Ir3Si (space group Fm-3m, #225); r2SCAN+rVV10; volume: 14.1 Å³/atom
CdGeZn2O4 (space group P2/m, #10); GGA-PBEsol; volume: 11.2 Å³/atom